Calculated properties

formula, space group, theory, density of states within about 0.2 eV of the Fermi level [states/eV per atom], mean Fermi velocity [10⁵ m/s], spin polarisation near the Fermi level [%]
TiIrCoAl, F-43m, LDA, 0.684, 2.726, 1.33